r2SCAN gives HfGe2TiO8 [C2/m] a volume per atom of 10 Å³/atom.